Computed values

Compound, Case, Method, Remark, Result
OH-covered a-SiO₂ with 4.1 OH nm⁻², "reaction O-H* + O-HfI3* → (O)2HfI2* + HI (later ligand exchange; following O-H* + HfI4 → O-HfI3* + HI; the grafted Hf is bonded to one O and one OH of the surface), 1.45 nm² cell", ωB97M-V//r2SCAN+rVV10, r2SCAN+rVV10 missed its lab check on barriers; one patch of a glass that a learned potential made, "ΔE‡ 0.65 eV; reverse activation barrier measured from the adsorbed final state 0.49 eV; max(Ej − Ei) over all states i and later states j of the reaction path, including the desorbed state 0.65 eV"
the gas-phase dissociative electron attachment e⁻ + Sn(CH2Ph)Cl3 → SnCl3⁻ + CH2Ph, -, r2SCAN-D4//ωB97X-D3(BJ), not checked against measurements, thermodynamic threshold energy at 0 K -1.89 eV
amorphous Al₂O₃ film surface with an areal OH density of 7.2/nm², "dichlorobis(cyclopentadienyl)hafnium adsorbed, 1.11 nm² cell", r2SCAN+rVV10, not checked against measurements; one patch of a glass that a learned potential made; the slab has a lower form, "energy of molecular adsorption, with negative values meaning bound -1.39 eV"
reaction Ru(acac)2(CO)2(g) + 2 CH3CH2OH(g) → Ru(s) + 2 CH3CHO(g) + 9/2 C2H4(g) + 3 CO2(g), acac: acetylacetonate, rev-vdW-DF2, "this method missed its lab check, putting depositions too far uphill", "electronic energy change of the reaction, ΔE 3.90 eV; reaction free energy at 200 °C with each gas at 1 bar -1.40 eV; reaction free energy at 300 °C with each gas at 1 bar -2.38 eV; reaction free energy at 400 °C with each gas at 1 bar -3.35 eV"
amorphous oxide with a metal composition of In:Ga:Zn = 3:2:1, "O atom (neighbours In at 2.11 Å (which has 6 O), In at 2.15 Å (5 O), In at 2.19 Å (6 O), Zn at 2.20 Å (5 O); 3.28 Å from the defect) at an O vacancy (charge +1; the missing O was bonded to 2 In and 2 Ga; nearest metals In at 2.1 Å, Ga at 2.3 Å, In at 2.3 Å, Ga at 2.4 Å and In at 3.0 Å)", HSE06 on r2SCAN geometries, not checked against measurements; a learned potential made the glass; it may ionize in a larger cell; this form is never the stable one in HSE06, contact hyperfine parameter for O-17 -79.2 MHz; ¹⁷O hyperfine principal value (smallest in magnitude) -71.7 MHz; principal ¹⁷O hyperfine coupling constant of intermediate magnitude -72.1 MHz; largest-magnitude ¹⁷O A-tensor principal component -93.8 MHz
"otherwise clean Si(001)-2×1, strained by −1.5% in its plane", "reaction GeH3* → GeH2* + H* (decomposition of an adsorbed fragment; the group's H moves to a surface Si atom that is three or more bonds from its site, and its Ge atom bonds to a surface Si atom that is bonded to its site) at the two atoms of one dimer (Si-GeH3 and Si-H), 2.29 nm² cell", rev-vdW-DF2//r2SCAN+rVV10, not checked against measurements; a bare dimer is flat rather than buckled in some state; other bonds change too; the path was followed in a higher electronic state, energy of the products relative to the reactants 0.16 eV
Ta(HF)(NH)F₂* dissociation into Ta(NH)F₂* + HF* on the nitrogen-terminated (10-11) surface of ε-TaN, -, optB88-vdW//rev-vdW-DF2, the same calculation in rev-vdW-DF2 missed its lab check; freeing the products takes more than this barrier; a reactant or product has no intact minimum, forward activation barrier from the adsorbed reactant 0.21 eV
underdense amorphous InGaZnO₄ of density 4.75 g/cm³, "O atom (bonded to 1 In and 2 Ga; 2.98 Å from the defect) at an O vacancy holding two H (charge 0; as two H on metals; the missing O was bonded to 1 In, 1 Ga and 1 Zn; nearest metals Ga at 2.0 Å, Zn at 2.2 Å, In at 2.2 Å, Ga at 3.0 Å and Zn at 3.7 Å)", r2SCAN, not checked against measurements; a learned potential made the glass; with the core hole its sign may differ, initial-state O 1s core-level binding energy shift relative to the O average in the defect-free film 0.07 eV; initial-state O 1s core-level shift (CLS) from the same atom's binding energy in the pristine structure -0.03 eV
amorphous oxide with a metal composition of In:Ga:Zn = 1:3:6, "Ga atom (bonded to 4 O; 3.98 Å from the defect) at an O vacancy (charge 0; the missing O was bonded to 1 Ga and 3 Zn; nearest metals Zn at 2.1 Å, Zn at 2.1 Å, Zn at 2.5 Å, Ga at 2.6 Å and Ga at 3.1 Å)", r2SCAN, not checked against measurements; a learned potential made the glass; with the core hole its sign may differ, initial-state Ga 1s core-level binding energy shift relative to the Ga average in the defect-free film 0.18 eV; initial-state Ga 1s core-level shift (CLS) from the same atom's binding energy in the pristine structure 0.10 eV
reaction RhCp(CO)2(g) + 1/2 H2(g) → Rh(s) + CpH(g) + 2 CO(g), -, r2SCAN+rVV10//rev-vdW-DF2, "this method missed its lab check, putting depositions too far uphill", "electronic energy change of the reaction, ΔE 1.46 eV; reaction free energy at 200 °C with each gas at 1 bar 0.37 eV; reaction free energy at 300 °C with each gas at 1 bar 0.15 eV; reaction free energy at 400 °C with each gas at 1 bar -0.07 eV"
intermediate in the aqueous cleavage of the Si-N bond of SiH3-NHSiH3 (a cluster model of hydrogen-rich nitride or polysilazane) by water (helped by H3PO4), "3 further explicit waters, etchant at 1 mol/L, associative path; at this point: adduct", B3LYP-D4/C-PCM, -, interatomic distance r(Si-N) for the bond to the departing group 2.084 Å; Si–O bond distance (new bond) 1.877 Å; angle between the newly formed bond and the leaving-group bond 178 deg
m-O₂Zr, "pair made of O-site F and a vacant O site, charge 0, spin 1/2, on the O site with 4 Zr at a mean 2.21 Å and the O site with 3 Zr at a mean 2.09 Å, about C1 symmetry, nucleus: Zr with 6 O at 2.06 to 2.26 Å, 3.34 Å from the atom with the most spin", DD-PBE0 on HSE06 geometries, "hardly checked against measurements for such a metal; the orbital term is left out, and may be large; the isotropic part lacks core polarization", ⁹¹Zr dipolar hyperfine term T (A∥ = a_iso + 2T) -4.47 MHz